DFT results

Q: What does PBEsol give for K₂MgZnF₆ (Fm-3m)?
A: The electron band mass is 0.51 m₀.